Simulation summary

amorphous In-Zn-O with In:Zn = 2:1, O atom (bonded to 2 In and 2 Zn; to 1 In and 2 Zn without the defect; 2.92 Å from the defect) at two interstitial H from a split H2 (charge 0; as one H on metal and a hydroxyl; the metals nearest to either H are Zn at 1.6 Å, Zn at 2.4 Å, In at 2.5 Å, Zn at 2.6 Å and In at 2.7 Å) by LAK on r²SCAN geometries (remark: such values missed their lab check; a learned potential made the glass) => electric quadrupole coupling constant C_Q of the O-17 nucleus 0.81 MHz
wurtzite AlN in P63mc, Ga on Al's site next to Hf on Al's site, in its lowest form at each charge by HSE06 (remark: not checked against measurements) => formation energy change ΔE_form of the defect in charge state 0 for a -1.5% hydrostatic change in cell volume 232 meV, formation energy change ΔE_form of the defect in charge state 0 for a +1.5% hydrostatic change in cell volume -226 meV, ΔE_form (-2% biaxial strain, (001) plane, q = 0) 462 meV, E_form(ε = -1%) − E_form(ε = 0), uniaxial σ ∥ [100], q = 0, lowest-energy orientation 74 meV, E_form(ε = +1%) − E_form(ε = 0), uniaxial σ ∥ [100], q = 0, lowest-energy orientation -92 meV
•Si≡Si3 defect near the HfO₂/Si(001) interface, 0.7 Å into the Si from interface 2, the lower (001) face of Si against HfO2, total charge 0, reaction: Si-H + HF → Si-F + H2 by r²SCAN+rVV10 (remark: one path at one site in one model; not checked against measurements) => energy barrier from the initial state to the transition state 1.56 eV, reverse activation energy 2.31 eV, energy difference between final and initial states, E_f − Ei -0.75 eV
wurtzite gallium(III) nitride in P6₃mc, Fe in an interstitial position (Feᵢ), q = +3, S = 5/2, n_def = 1×10²⁰ cm⁻³, without phonon–carrier scattering, orientational average by HSE06 (partly with r²SCAN force constants) + T-matrix and Boltzmann transport (remark: the same calculation in r2SCAN missed its lab check on dopants that give free carriers; the defect's scattering is probably a little low; leaves out scattering by the defect's spin or reorientation) => κL at 200 K 146 W/(m K), κL at 400 K 74.7 W/(m K), κL at 600 K 53.6 W/(m K)